Simulation summary

formula & symmetry & case & method & remark & result & lab value \\
\hline
PrCoC2 & Cc & - & r2SCAN meta-GGA & - & mean atomic volume 13.2 Å3/atom & - \\
TiIrGe & Ima2 & - & r2SCAN meta-GGA & - & heat of formation -0.77 eV per atom & - \\
ZrTaC₂ (101̄4) surface & R3̄m & slab: large & learned potential, on a structure that it relaxed and DFT didn't & - & MLIP adsorption energy of O (MLIP-relaxed structure, no DFT relaxation) 0.136 eV & - \\
Mg₂Co₃Si (0001) surface & P6₃/mmc & - & r2SCAN meta-GGA & - & E_surf 1.84 J/m2 & - \\
Pb₇Bi₄Se₁₃ & C2/m & point defect V_Se⁰ & r²SCAN+rVV10 & - & change in total supercell magnetisation on introducing a vacancy 0.00 μ_B & - \\
Sr₃CuAg₂ & Cmcm & - & r²SCAN+rVV10 & - & mean atomic volume 29.9 Å3/atom & - \\
BaSc₂F₈ & C2/m & - & r2SCAN meta-GGA & - & mean atomic volume 12.3 Å3/atom & - \\
L12 niobium trialuminide & - & - & r2SCAN meta-GGA & - & theoretical density 4.61 g/cm³; formation energy with respect to competing phases 166 meV per atom; atomization energy per atom 4.62 eV per atom; electronic density of states at the Fermi level N(EF) 0.50 per eV per atom & NbAl3 (I4/mmm): density = 4.54 g/cm³ \\
AgMn6As7O24 & P21/m & neutral O vacancy, O-rich & r²SCAN+U & - & E_form 2.01 eV & - \\
ordered Sn₀.₇₅Ge₀.₂₅O₂ & Immm & - & HSE06 hybrid DFT & - & theoretical lowest direct bandgap 2.57 eV & - \\
Ta8Ir & R-3 & - & r2SCAN meta-GGA & 67% if the elements aren't told apart & fraction of the Wulff shape covered by the predominant {hkl} family 34.6 % & - \\
Zr₆FeBi₂ & P6̄2m & - & DFT-LDA & - & heat of formation -0.38 eV per atom & - \\
LiMg₆GaO₈ (110) surface & Fm3̄m & - & r2SCAN meta-GGA & - & E_surf 2.77 J/m2 & - \\
HgTi6N4 & Cmcm & - & r²SCAN+rVV10 & - & heat of formation -1.53 eV per atom & - \\
In₂ZrSe₃ & P2₁/m & - & HSE06 hybrid DFT & - & theoretical lowest direct bandgap 0.47 eV; theoretical band gap with SOC 0.35 eV & - \\
magnesium indium sulfide & Fd3̄m & point defect V_In⁰ & r2SCAN meta-GGA & - & change in total supercell magnetisation on introducing a vacancy 1 μ_B & - \\
CsI₇ (131) surface & Cmcm & - & r²SCAN+rVV10 & - & E_surf 0.08 J/m2 & - \\
Zn₃BeSe₄ (110) surface & P4̄3m & - & r²SCAN+rVV10 & - & E_surf 0.58 J/m2 & - \\
Zr₃N₂ & C2/m & - & r2SCAN meta-GGA & - & mean atomic volume 14.6 Å3/atom & - \\
zinc pyroarsenate & C2/m & - & HSE06 hybrid DFT & - & theoretical bandgap 4.21 eV & - \\
Hf₆BeBi₂ & P6̄2m & - & r2SCAN meta-GGA & - & bulk modulus B0 114 GPa & - \\
LiNbN₂ & R3̄m & - & r2SCAN meta-GGA & - & bulk modulus B0 147 GPa & - \\
Ag₂CdGeSe₃S (001) surface & Cm & - & r²SCAN+rVV10 & - & electron affinity at the semilocal level 4.62 eV; ionization potential (semilocal DFT) 5.13 eV & - \\
Ti₃VMo (112) surface & P2₁/m & - & r2SCAN meta-GGA & - & work function 4.28 eV & - \\
CaZnSiO4·H2O & Cc & - & HSE06 hybrid DFT & - & theoretical lowest direct bandgap 5.61 eV & - \\
alpha-PbAlO(BO₃) & - & - & r2SCAN meta-GGA & - & theoretical bandgap 3.43 eV & - \\
NiCu₂ & P3̄m1 & - & r²SCAN+rVV10 & - & elongation of the crystal's equilibrium form 1; ECS flatness 1.063; weighted surface energy of the Wulff shape 2.18 J/m2; nanoparticle formation energy (size 5 nm) 0.211 eV per atom; Wulff shape sphericity Ψ 0.93 & - \\
CaCu₂SnSe₄ & I4̄2m & - & r2SCAN meta-GGA & - & magnetic moment 0.00 μB per atom & - \\
Y3InTe6 & Pnnm & - & r2SCAN meta-GGA & - & mean atomic volume 30.6 Å3/atom & - \\
Rb₅NdO₄ & Pmmn & - & HSE06 hybrid DFT & 4f levels left out & theoretical lowest direct bandgap 2.92 eV & - \\
Ti₃CAs & Cmcm & - & r2SCAN meta-GGA & - & bulk modulus B0 173 GPa & - \\
Ga₄SnSb₂Se & I4̄2m & - & r2SCAN meta-GGA & - & bulk modulus B0 51 GPa & - \\